Simulation summary

[transition-state theory on r2SCAN+rVV10] otherwise clean Ge0.875Sn0.125(001)-2×1, strained to the lattice of Ge (−1.9%), reaction Cl* + H* → HCl(g) (recombinative desorption) at the two atoms of one dimer (Ge-Cl and Ge-H), 2.56 nm² cell (remark: this method missed its lab check on barriers; one random arrangement of the alloy; the products lie above the transition state): log10 of the rate constant of crossing the barrier in s⁻¹ (300 °C) = -0.7, log10 of the rate constant of crossing the barrier in s⁻¹ (400 °C) = 1.4, log10 of the rate constant of crossing the barrier in s⁻¹ (500 °C) = 2.9
[HSE] interstitial H near the Si(111)/SiO₂ interface, host a-SiO₂, depth from interface 2: 5.3 Å, bonded neighbors: 1 O at q = +1, 1 Si at q = -1 (remark: one site in one model): net spin moment (charge state 0) = 1 μB, intrinsic atomic orbital (IAO) charge of the H atom (charge state 0) = 0.01 e, largest Hirshfeld spin of one atom, on H (charge state 0) = 0.78 μB
[LC-ωPBE-D3(BJ)/SMD//B3LYP-D4 with no outer waters and a literature proton hydration energy] loss of H⁺ from the neutral complex [CrO₂(OH)₂] to give [CrO₃(OH)]⁻ in water (remark: the same calculation in ωB97M-V/SMD missed its lab check; the method's mean absolute error on like measurements is 4.1 log units): pKa at 25 °C = -2.0
[r2SCAN-D4//ωB97X-D3(BJ)] gas-phase dissociative electron attachment e⁻ + SiMe2(NCO) → SiMe(NCO)⁻ + CH3 (remark: not checked against measurements): thermochemical threshold energy at 0 K = 1.48 eV
[harmonic transition-state theory on optB88-vdW//rev-vdW-DF2] loss of one H atom from adsorbed CH₃C to the Rh(111) surface, leaving CH₂C* and H* (remark: the same calculation in rev-vdW-DF2 missed its lab check on barriers): log10 of the forward rate constant in s⁻¹ (200 °C) = 3.5, log10 of the forward rate constant in s⁻¹ (300 °C) = 5.1, log10 of the forward rate constant in s⁻¹ (400 °C) = 6.2, log10 of the backward rate constant in s⁻¹ (300 °C, per site at unit coverages) = 7.3
[HSE] single N-for-O substitution in an amorphous oxide with cation composition In:Ga:Zn = 1:2:1, Ga–O bond distances of 1.88, 1.93 and 1.98 Å at this oxygen site before the defect is introduced (remark: a learned potential made the glass; not checked against measurements, and a related check on crystals missed; a single hole may be bound too weakly; one site in one model; includes a lasting rearrangement of the glass): effective correlation energy U = -0.59 eV
[r2SCAN+rVV10] polar orthorhombic (Pca21) ZrO2 with Ga on 3.12% of the cation sites and Ta on 3.12% of the cation sites, stress-free, one quasi-random Zr30GaTaO64 cell, lowest unconstrained path found for polarization reversal in 32 formula units (remark: not checked against measurements): switching barrier = 21.7 meV per formula unit
[optB86b-vdW] monolayer of InSe atop a polar Ga₂Te₃ monolayer isostructural with α-In₂Se₃, 1×1-on-1×1 interface, polar layer strained to the common lattice, its dipole oriented away from the InSe adjoining its hexacoordinate side (remark: not checked against measurements; rough, as the gap is nearly or fully closed): valence band maximum relative to the vacuum above = -5.059 eV, conduction band minimum relative to the vacuum above = -5.048 eV
[ωB97X-D3(BJ)] gaseous WF5(NHtBu)⁺, doublet, cation of: (tert-butylamido)pentafluorotungsten (remark: the ion is at best metastable): Hirshfeld charge on the W atom = 1.06 e, least positive Hirshfeld charge on one F atom = -0.11 e, most positive Hirshfeld charge on one F atom = -0.09 e, Hirshfeld charge on the tert-butylamido ligand = 0.49 e, Hirshfeld spin population on the W atom = 0.03, lowest Hirshfeld spin population on one F atom = -0.01
[RPBE//rev-vdW-DF2] surface dissociation step SiFI* + * → SiF* + I* on Co/Si-terminated CoSi(100): activation barrier from the adsorbed reactant = 0.24 eV
[r2SCAN + Boltzmann transport with a constant relaxation time] CdY₂Ge₂ (space group P4/mbm, tetragonal), r²SCAN geometry (remark: this method missed its lab check on Hall coefficients for a constant mean free path; a component's sign depends on the scattering that is assumed): ordinary weak-field Hall coefficient at 295 K (negative if electron-like) (field along a) = 1.05 ×10⁻¹⁰ m³/C, ordinary weak-field Hall coefficient at 295 K (negative if electron-like) (field along c) = 26.9 ×10⁻¹⁰ m³/C, ordinary weak-field Hall coefficient at 295 K (negative if electron-like) (averaged over directions) = 9.66 ×10⁻¹⁰ m³/C
[RPBE//rev-vdW-DF2] adsorbed layer of CO on Si-terminated TaSi₂(101̄2), 1.53 nm² surface supercell (remark: not checked against measurements; lies above a mixture of thinner and denser layers in rev-vdW-DF2): mean adsorption energy per adsorbate (negative if bound) (7.9 per nm²) = -0.51 eV
[r²SCAN] diffusion of the interstitial H in bulk Al3Sc (remark: this method missed its lab check): migration barrier = 0.16 eV
[r²SCAN] Si (space group Fd3̄m, cubic), ordered alloy with B substituting for 1 of 32 Si atoms, Si₃₁B (I4̄3m), uncharged cell, pure shear stress on (111) along [112̄], other stresses zero: distance between the Si-Si neighbours that the load stretches most (at 17.5% shear strain) = 2.418 Å, distance between the Si-Si neighbours that the load stretches most (at 21% shear strain) = 2.432 Å, distance between the Si-Si neighbours that the load stretches most (at 24.5% shear strain) = 2.443 Å, distance between the Si-Si neighbours that the load stretches most (at 28% shear strain) = 2.454 Å, distance between the Si-Si neighbours that the load stretches most (at 31.5% shear strain) = 2.467 Å, distance between the Si-Si neighbours that the load stretches most (at 35% shear strain) = 2.476 Å
[scalar-relativistic r2SCAN] scandium–cobalt neutral-atom pair in isolation, lowest-energy electronic state found: highest occupied orbital energy (0.5 Å apart) = -3.86 eV, highest occupied orbital energy (0.6 Å apart) = -3.13 eV, highest occupied orbital energy (0.7 Å apart) = -3.98 eV, highest occupied orbital energy (0.8 Å apart) = -4.04 eV, highest occupied orbital energy (0.9 Å apart) = -3.90 eV, highest occupied orbital energy (1 Å apart) = -3.78 eV
[RPBE on rescaled rev-vdW-DF2 geometries] a layer of atomic F on the Si-terminated CoSi2(111) surface, 10.1 F atoms/nm² (remark: the same calculation in rev-vdW-DF2 missed its lab check on pure metals; the thin clean slab is slightly more stable with its upper planes slid): mean adsorption energy per F atom (F taken from gaseous HF minus ½ H2, negative if exothermic) = -0.94 eV